First-principles data

## F/SiO$_2$(0001) (α-quartz, F coverage 9.7 nm⁻²), etch step (*O)2SiF2 + CF4(g) → (*O)SiF3 + *OCF3 (CF4 breaking the Si-O back bond), cell area 1.44 nm²
rev-vdW-DF2//r²SCAN+rVV10 results
remark: r2SCAN+rVV10 missed its lab check on barriers
reaction barrier measured from the adsorbed initial state: 3.74 eV
transition state energy E$_{TS}$ referenced to the free reactants: 3.60 eV
reverse activation barrier: 1.96 eV
effective barrier (largest energy rise from an earlier to a later state along the pathway): 3.74 eV

## Cl/Si(001)-(2×1), Cl-covered everywhere but the reaction site, reaction GaCl3(g) → GaCl2* + Cl* (dissociative adsorption) at the two atoms of one dimer (bare Si and bare Si), 2.36 nm² supercell
r²SCAN+rVV10 results
remark: this method missed its lab check on barriers; the saddle may be that of another motion
activation energy with respect to the adsorbed reactant: 0.51 eV
relative energy of the transition state (zero = separated reactants): -0.59 eV
barrier for the reverse reaction: 1.85 eV

## β-Si3N4(0001) with 6.0 NH2 and 6.0 NH per nm², etch step (*N)2(*NH)Si(SH) + HF(g) → (*N)2SiF(SH) + *NH2 (HF breaking the Si-N back bond (to *NH)), 1.50 nm² cell
HSE06-D3(BJ)//r²SCAN+rVV10 results
remark: r2SCAN+rVV10 missed its lab check on barriers
reaction barrier measured from the adsorbed initial state: 2.18 eV
transition state energy E$_{TS}$ referenced to the free reactants: 1.50 eV
back-reaction barrier from an intermediate: 0.90 eV

## TiN(100) (clean surface), reaction HfCp2Me2 → C12H15Hf* + H* (by C-H scission, with the H going to the surface's N; HfCp2Me2 = bis(cyclopentadienyl)dimethylhafnium), surface cell area 1.16 nm²
optB88-vdW//r²SCAN+rVV10 results
remark: r2SCAN+rVV10 missed its lab check on barriers
energy barrier with respect to the adsorbed state: 1.09 eV
ΔE$_{TS}$ (vs. separated reactants): 0.10 eV

## fluorinated monoclinic HfO$_2$($\bar{1}$11) surface at a F coverage of 18.3 nm⁻², ligand transfer F* + Al(CH3)3 → CH3* + AlF(CH3)2, which hands CH3 to a top Hf atom (originally bonded to 5 F and 3 O), 1.31 nm² supercell
rev-vdW-DF2//r²SCAN+rVV10 results
remark: r2SCAN+rVV10 missed its lab check on barriers; a higher saddle may lie on the way; the starting site has a lower form; the surface is metastable, as it has a lower form
reaction barrier with respect to the adsorbed reactant: 0.35 eV
apparent activation barrier relative to the separated reactants: -0.26 eV
reverse barrier from the adsorbed products: 0.93 eV
overall energy barrier, desorption included (largest energy rise from any state to any later state): 1.41 eV

## clean Si(001)-2×1, with one C atom just under the site, reaction SiH3CH3(g) → SiH2CH3* + H* (dissociative adsorption) at the two atoms of one dimer (bare Si and bare Si), 2.36 nm² cell
r²SCAN+rVV10 results
remark: this method missed its lab check on barriers
activation energy with respect to the adsorbed reactant: 0.28 eV
relative energy of the transition state (zero = separated reactants): -0.29 eV
barrier for the reverse reaction: 2.17 eV

## OH-terminated α-Al$_2$O$_3$(0001) with a bridging-OH coverage of 15.3 per nm², reaction (O)2AlEt* + H2O → (O)2Al(OH)* + C2H6 (co-reactant's ligand exchange; following O-H* + AlEt3 → O-AlEt2* + C2H6 and then O-H* + O-AlEt2* → (O)2AlEt* + C2H6; the grafted Al is bonded to one Al, two O and one OH of the surface), 1.37 nm² supercell
rev-vdW-DF2//r²SCAN+rVV10 results
remark: r2SCAN+rVV10 missed its lab check on barriers; a higher saddle may lie on the way; the saddle covers only a later part of the step
activation energy with respect to the adsorbed reactant: 0.76 eV
relative energy of the transition state (zero = separated reactants): 0.11 eV
reverse barrier from the adsorbed products: 1.28 eV

## otherwise clean Si(001)-2×1, with its top layer of Ge, reaction Cl* + H* → HCl(g) (recombinative desorption) at the two atoms of one dimer (Ge-Cl and Ge-H), 2.36 nm² cell
r²SCAN+rVV10 results
remark: this method missed its lab check on barriers
activation energy: 1.65 eV
reverse barrier from the adsorbed products: 0.03 eV
overall activation energy, largest rise from any state to a later one, with desorption included: 1.96 eV

## H-terminated Ge(111), reaction Si3H8(g) + H* → Si2H5* + SiH4(g) (exchange with a surface group; the molecule's Si atom gives one of its own H atoms to the leaving group, and takes the surface's) at a surface Ge atom, 1.25 nm² supercell
rev-vdW-DF2//r²SCAN+rVV10 results
remark: not checked against measurements
activation energy with respect to the adsorbed reactant: 1.57 eV
relative energy of the transition state (zero = separated reactants): 1.27 eV
reverse barrier from the adsorbed products: 1.96 eV
overall activation energy, largest rise from any state to a later one, with desorption included: 1.57 eV

## hydroxylated monoclinic ZrO2(-111), with 4.5 bridging OH per nm², reaction O-H* + Ru(EtCp)(NC4H4) → O-Ru(NC4H4)* + EtCpH (Ru(EtCp)(NC4H4) = (ethylcyclopentadienyl)(pyrrolyl)ruthenium), 1.33 nm² cell
r²SCAN+rVV10 results
remark: this method missed its lab check on barriers; a higher saddle may lie on the way
energy barrier with respect to the adsorbed state: 2.06 eV
ΔE$_{TS}$ (vs. separated reactants): 0.39 eV